DFT results

According to DFT-PBEsol, Ac3H3LiNa2Sb3 (space group R32, #155) has a direction-averaged hole mass mh (harmonic mean) of 0.766 m_0, a shear modulus (VRH average) of 34.18 GPa, a Young's modulus E in the Hill approximation of 84.49 GPa, a largest normal-mode wavenumber at the simulation cell's Brillouin-zone center of 891.1 cm-1, a formation energy referenced to the P3m1 phases of LiAcSbH and NaAcSbH of 0.962 meV per atom and a Voigt-Reuss-Hill Poisson ratio ν_VRH of 0.236.
According to DFT (r2SCAN), the rubidium cesium scandium selenide RbCsSc2Se4 (space group P-6m2, #187) has a direction-averaged hole mass mh (harmonic mean) of 0.504 m_0.
At the vdW-DF-cx level, the barium magnesium lanthanum oxide BaMgLa2O5 (space group Immm, #71) shows a direction-averaged hole mass mh (harmonic mean) of 1.998 m_0.
At the hybrid DFT (HSE06) level, the cesium potassium copper arsenide Cs2KCu3As2 (space group R-3m, #166) shows a direction-averaged hole mass mh (harmonic mean) of 1.060 m_0.
At the DFT (r2SCAN) level, CdMg2SeTe3Zn (space group Pmm2, #25) shows a direction-averaged hole mass mh (harmonic mean) of 0.593 m_0, a largest normal-mode wavenumber at the simulation cell's Brillouin-zone center of 280.6 cm-1 and a formation energy referenced to the Pmm2 phases of Mg2CdZnTe4 and Mg2CdZnSe4 of 17.68 meV per atom.
At the DFT (r2SCAN) level, Mg4S4TeZn (space group Imm2, #44) (remark: doubtful) shows a direction-averaged hole mass mh (harmonic mean) of 0.600 m_0.
According to DFT-PBEsol, Na2CaSbH (space group P4/mmm) (remark: doubtful) has a direction-averaged hole mass mh (harmonic mean) of 0.422 m_0.
At the DFT-PBEsol level, the radium zinc tungsten oxide Ra2ZnWO6 (space group Fm-3m, #225) shows a direction-averaged hole mass mh (harmonic mean) of 0.947 m_0, a shear modulus (VRH average) of 51.14 GPa, a Young's modulus E in the Hill approximation of 136.3 GPa, a C11 of 167.2 GPa and a C12 of 119.7 GPa.
According to DFT-PBEsol, Cs2RbKF4 (space group P2/m) (remark: doubtful) has a direction-averaged hole mass mh (harmonic mean) of 2.414 m_0.
According to DFT (LDA), HScSe (space group P-6m2, #187) has a direction-averaged hole mass mh (harmonic mean) of 0.075 m_0, a shear modulus (VRH average) of 88.84 GPa, a Young's modulus E in the Hill approximation of 209.8 GPa, a C11 of 221.7 GPa and a C12 of 56.44 GPa.
According to DFT (r2SCAN), the scandium yttrium nitride Sc5Y3N8 (space group R-3m, #166) has a direction-averaged hole mass mh (harmonic mean) of 0.394 m_0.
At the DFT (r2SCAN) level, NaGaS2 (space group I-42d) shows a direction-averaged hole mass mh (harmonic mean) of 0.682 m_0.